r²SCAN+rVV10 predicts that the reaction Si-H* + ZrI4 → Si-ZrI3* + HI (ligand exchange on a hydrogen-ended surface) on (2×1) dimer reconstruction of silicon (100) bearing one chemisorbed hydrogen atom on each dimer atom (periodic cell with a 1.18 nm² cross section) has a length of the new zirconium–silicon bond in the reaction product of 2.67 angstrom.